formula & symmetry & method & calculated band gap [eV] \\
\hline
Pb2SnHf3O9 & P4/mmm & PBE0 & 3.85 \\
In2Ga3Al3N8 & P3m1 & r2SCANh & 2.13 \\